When ScIn2S4 [No. 74] is calculated with r2SCAN meta-GGA, the density of states within about 0.4 eV of the Fermi energy is 0.404 states/eV per atom.
We ran HSE06 hybrid DFT on Cr3Mo2WB6 [No. 5] (using the Ta3Mo2WB6 cell parameters) and found that its density of states within about 0.4 eV of the Fermi energy is 0.433 states/eV per atom.
We ran HSE06 hybrid DFT on fluorite-type AuIn2 and found that its density of states within about 0.4 eV of the Fermi energy is 0.281 states/eV per atom.
We ran AM05 on ZrTa2C [No. 12] and found that its density of states within about 0.4 eV of the Fermi energy is 0.535 states/eV per atom.
When WV3S6Te2 [No. 156] is calculated with r2SCAN+rVV10, the density of states within about 0.4 eV of the Fermi energy is 0.278 states/eV per atom, the spin polarisation in the vicinity of the Fermi level is -22.45 % and the maximum local spin moment is 1.051 μB.
We ran DFT-LDA on MnFe [No. 123] and found that its density of states within about 0.4 eV of the Fermi energy is 1.477 states/eV per atom, its Voigt–Reuss–Hill shear modulus is 171.4 GPa, its modulus of elasticity (Hill average) is 440.4 GPa, its ν (Hill average) is 0.285, its longitudinal wave speed cL in a polycrystal is 7.801 km/s and its transverse sound velocity vt of the polycrystalline aggregate is 4.281 km/s.
When ZrNbGe [No. 129] is calculated with DFT-LDA, the density of states within about 0.4 eV of the Fermi energy is 0.528 states/eV per atom.
When Hf3Cu2Ag [No. 35] is calculated with optB88-vdW, the density of states within about 0.4 eV of the Fermi energy is 0.522 states/eV per atom.
We ran DFT-LDA on Ti3P4 [No. 62] and found that its density of states within about 0.4 eV of the Fermi energy is 0.465 states/eV per atom.
When BaSrRu4P4 [No. 65] is calculated with GGA-PBEsol, the density of states within about 0.4 eV of the Fermi energy is 0.355 states/eV per atom, the Voigt–Reuss–Hill shear modulus is 56.32 GPa, the modulus of elasticity (Hill average) is 141.8 GPa, the highest phonon frequency at q = 0 for the cell used in the calculation is 405.1 cm⁻¹, the energy relative to the composition-weighted average of BaRu2P2 and SrRu2P2 in their I4/mmm forms is 10.94 meV atom⁻¹ and the ν (Hill average) is 0.259.
When W3Mo [R-3m] is calculated with GGA-PBEsol, the density of states within about 0.4 eV of the Fermi energy is 0.526 states/eV per atom and the highest phonon frequency at q = 0 for the cell used in the calculation is 232.2 cm⁻¹.
When IrNi2InB [No. 123] is calculated with r2SCAN meta-GGA, the density of states within about 0.4 eV of the Fermi energy is 0.447 states/eV per atom.
When Sc6N3S2O [No. 12] is calculated with GGA-PBEsol, the density of states within about 0.4 eV of the Fermi energy is 0.294 states/eV per atom, the Voigt–Reuss–Hill shear modulus is 108.1 GPa, the modulus of elasticity (Hill average) is 264.5 GPa, the highest phonon frequency at q = 0 for the cell used in the calculation is 506.9 cm⁻¹, the energy relative to the composition-weighted average of Sc2NO and Sc2NS in their R-3m forms is 73.77 meV atom⁻¹ and the ν (Hill average) is 0.224.
We ran GGA-PBEsol on Mn3FeAl6 [Amm2] and found that its density of states within about 0.4 eV of the Fermi energy is 0.754 states/eV per atom, its spin polarisation in the vicinity of the Fermi level is -60.91 %, its Voigt–Reuss–Hill shear modulus is 74.28 GPa, its modulus of elasticity (Hill average) is 191.7 GPa, its highest phonon frequency at q = 0 for the cell used in the calculation is 394.7 cm⁻¹ and its maximum local spin moment is 1.606 μB.
When ScMn2Si2 [No. 139] is calculated with GGA-PBEsol (remark: doubtful: it relaxed to a cell whose proportions differ from the given one's by over 8%), the density of states within about 0.4 eV of the Fermi energy is 0.643 states/eV per atom, the spin polarisation in the vicinity of the Fermi level is 11.22 % and the maximum local spin moment is 1.736 μB.
When Ta2ZrN3 [No. 190] is calculated with WC, the density of states within about 0.4 eV of the Fermi energy is 0.250 states/eV per atom.